When the Mn_Fe defect in KFeSe2 (potassium iron selenide) (C2/c, monoclinic) (1 out of 8) is calculated with GGA-PBEsol, the energy of substitution is -0.24 eV.
When the (100) facet of CoNiInSb (cobalt nickel indium antimonide) (P21, monoclinic) (19.4 Å thin film) is calculated with GGA-PBEsol, the WF is 4.41 eV.
When Fe5Ga intermetallic (C2/m, monoclinic) is calculated with HSE, the atomic volume is 12.7 Å³ per atom.
When GdNbO4 (gadolinium niobium oxide) (P2/c, monoclinic) is calculated with GGA-PBEsol, the a-axis lattice constant is 5.136 Å, the length of lattice vector b is 5.456 Å, the c lattice constant is 5.329 Å, the mass density is 7.029 g cm⁻³, the mean nearest-neighbour distance is 1.973 Å and the interaxial angle β in the conventional cell is 96.36 degrees.
We ran r²SCAN+SOC on the (11-20) surface of CuGePSe (R3m) (5.8 Å film) (remark: doubtful: it includes the strain energy of another functional's geometry) and found that its surface formation energy is 0.62 J/m^2.
When the (010) facet of Ag2CrGaF8 (silver chromium gallium fluoride) (Cmmm, orthorhombic) (3.8 Å thin film) is calculated with PET-OMat-S (machine-learned potential), the surface formation energy is 0.10 J/m^2.
We ran GGA-PBEsol on the Cu_Ru defect in RuNi7 intermetallic (Fm-3m, cubic) (1 out of 4) and found that its average DOS within approximately ±0.4 eV of the Fermi level is 1.545 states/eV per atom, its DOS spin polarization near E_F is -35.21 %, its cell spin magnetic moment is 15.78 μ_B and its max. atomic spin moment m_s is 0.778 μ_B.
When the Pb_As defect (site 2 of 2) in ordered NbAs0.25P0.75 (Pm, monoclinic) (1 out of 4) is calculated with HSE (remark: doubtful: the cell isn't fully relaxed), the theoretical occupied-unoccupied gap is 0.000 eV.
When the neutral V_Se defect in Zn7S5Se2 (Imm2, orthorhombic) (28-atom supercell, elemental reference states) is calculated with GGA-PBEsol, the defect formation energy is 3.57 eV.
When the (110) facet of Ga2Al3O8 (gallium aluminum oxide) (C2/m, monoclinic) (14.5 Å thin film) is calculated with GGA-PBEsol, the WF is 6.77 eV.
We ran HSE on the (101) facet of TiNb2Si2 (titanium niobium silicide) (P4/mbm, tetragonal) (9.2 Å thin film) (remark: doubtful: it includes the strain energy of another functional's geometry) and found that its surface formation energy is 2.90 J/m^2.
When the neutral V_Ga defect in GaAl2As3 (gallium aluminum arsenide) (Cmc21, orthorhombic) (72-atom supercell, elemental reference states) is calculated with r²SCAN+D4 (remark: doubtful: it includes the strain energy of another functional's geometry), the defect formation energy is 4.17 eV.